Simulation summary

| crystal | space group | system | functional | remark | result |
|---|---|---|---|---|---|
| Ba4Se3 | C2/m | lattice fixed to that of Sr4Se3 | optB86b-vdW | - | calculated band gap E_g 0.00 eV |
| LiAgCu4Ga2S8 | Amm2 | biaxial ε_∥ = -2%, (010) plane | PBEsol | - | volume 18.1 A^3/atom |
| NiSi2P3 | Cm | ordered variant in Imm2 | MACE-MPA-0 (machine-learned potential) | - | volume 17.2 A^3/atom |
| Cd2MnReO6 | Fm-3m | - | PBEsol | doubtful | density of states within about 0.2 eV of the Fermi energy 0.502 states/eV per atom; spin polarization near E_F 11.87 %; maximum spin magnetic moment on a single atom 2.727 μ_B |
| Sc5BiSe4 | Immm | - | SevenNet-0 (machine-learned potential) | - | volume 22.1 A^3/atom |
| Sc3SnO2 | P6_3/mmc | [0001]–[1-100] shear strain: +1.5% | HSE06 | - | density of states within about 0.4 eV of the Fermi energy 0.362 states/eV per atom; energy difference ΔE with respect to the unstrained lattice 0.836 meV atom⁻¹; τ 1.257 GPa |
| Ti3Pt3Ge2Si | Imm2 | +1.6% biaxial strain in the (001) plane, other dimensions held | PBEsol | doubtful | conduction-band effective mass 0.54 m_0 |
| BeCu2GeO4 | I-4 | - | PBEsol | without LO-TO splitting | highest-frequency Γ mode without LO–TO splitting 723 cm^-1 |
| PdAg6Au2In3 | P3m1 | on the lattice of PdNi6Au2In3 | PBEsol | - | density of states within about 0.4 eV of the Fermi energy 0.247 states/eV per atom |
| CsRbIrCl4Br2 | I-4m2 | biaxial ε_∥ = +1.2%, (001) plane | PBEsol | doubtful: the average over energy may be far from the value at the Fermi level itself, and can even change the other way | density of states within about 0.2 eV of the Fermi energy 0.792 states/eV per atom |
| V4AlSn | I422 | - | MACE-MPA-0 (machine-learned potential) | - | volume 16.3 A^3/atom |
| ordered LaP0.25Sb0.25As0.5 | Cmmm | biaxial ε_∥ = -2.25%, (001) plane | r2SCAN | - | distance from Sb to its farthest first-shell neighbor 3.194 Å; out-of-plane strain ε_⊥ for the (001) orientation 1.636 % |